{"formula": "(2×1)-reconstructed Ge(100) surface with each dimer atom capped by a single H", "case": "loss peak (mostly the Ge-H stretch of GeH bonded to three Ge) in the infrared difference spectrum (after less before, reacting groups only, field normal to the surface, 20 cm-1 line width) of the step Ge-H* + Hf(NMe2)4 → Ge-Hf(NMe2)3* + HNMe2, 1.3 nm² cell", "xc": "r2SCAN+rVV10", "remark": "not checked against measurements; this method's intensities are noisy on Si and Ge, and weak ones by twofold or more; the product may have lower forms", "IR band strength lost per cell, taken as that of one line with the same peak amplitude [km/mol]": 110}
{"formula": "Mo(110), with half a layer of O in threefold hollows (2×1)", "case": "surface Mo atom (bonded to 2 O and 10 Mo, and to N of the adsorbate; 1.0 Å below the adsorbate-free surface's top heavy atom) beside intact adsorbed pyridine, coverage 0.89 per nm²", "xc": "RPBE ΔSCF on r2SCAN+rVV10 geometries", "remark": "its lab check passed, but had no case like this", "Mo 3d5/2 XPS peak position on a Fermi-referenced binding-energy scale calibrated with one measured line [eV]": 228.36, "Mo 3d5/2 relative binding energy (substrate line set to zero) [eV]": 0.47}